DFT results

1. oxygen vacancy in amorphous In–Ga–Zn–O (In:Ga:Zn = 1:3:6), structure 6, 154 atoms per cell, EF = EC, μ = ½E(O₂): DD-PBE0 (remark: a learned potential made the glass; not checked against measurements) E_f at the most stable site (q = +2) 3.35 eV, E_f at the most stable site (q = 0) 2.34 eV
2. H interstitial in amorphous In-Ga-Zn-O (In:Ga:Zn = 1:1:4), structure 2, 156 atoms per cell, EF = EC, μ = ½E(H₂): DD-PBE0 (remark: a learned potential made the glass; not checked against measurements) E_f at the most stable site (q = +1) -0.90 eV, formation energy E_f at the most favorable site for charge -1, with the -1 state restricted to the hydride 0.34 eV
3. interstitial H in amorphous In-Ga oxide (In:Ga = 1:5), 180-atom sample no. 6, Fermi level at the conduction band minimum, against ½H2: DFT (r2SCAN) (remark: a learned potential made the glass; not checked against measurements; includes a lasting rearrangement of the glass) minimum formation energy across sites in the -1 charge state (O–H configuration with two electrons trapped nearby) 0.31 eV
4. H interstitial in amorphous In-Ga-Zn-O (In:Ga:Zn = 2:3:1), structure 6, 174 atoms per cell, EF = EC, μ = ½E(H₂): HSE06 (relaxed in HSE06) (remark: a learned potential made the glass; not checked against measurements) E_f at the most stable site (q = +1) -0.91 eV, formation energy E_f at the most favorable site for charge -1, with the -1 state restricted to the hydride 0.30 eV
5. H at an interstitial site in amorphous In-Zn oxide (In:Zn = 2:1 at. ratio), structure 6, 168 atoms per cell, EF = EC, μ = ½E(H₂): HISS (remark: a learned potential made the glass; not checked against measurements; includes a lasting rearrangement of the glass) minimum formation energy across sites in the -1 charge state (O–H configuration with two electrons trapped nearby) 0.19 eV
6. H at an interstitial site in amorphous In-Ga oxide (In:Ga = 2:1 at. ratio), structure 5, 180 atoms per cell, EF = EC, μ = ½E(H₂): HISS (remark: a learned potential made the glass; not checked against measurements; includes a lasting rearrangement of the glass) minimum formation energy across sites in the -1 charge state (O–H configuration with two electrons trapped nearby) 0.37 eV
7. H at an interstitial site in amorphous In-Zn oxide (In:Zn = 5:1 at. ratio), averaged over samples, Fermi level at EC, chemical potential from ½H₂: HSE06 (relaxed in HSE06) (remark: a learned potential made the glass; not checked against measurements) E_f at the most stable site (q = +1) -1.59 eV, formation energy E_f at the most favorable site for charge -1, with the -1 state restricted to the hydride 0.93 eV
8. V_O in a-In-Ga-O (In:Ga = 1:2), structure 6, 180 atoms per cell, EF = EC, μ = ½E(O₂): HSE06 (relaxed in HSE06) (remark: a learned potential made the glass; not checked against measurements) E_f at the most stable site (q = +2) 2.62 eV, E_f at the most stable site (q = 0) 2.60 eV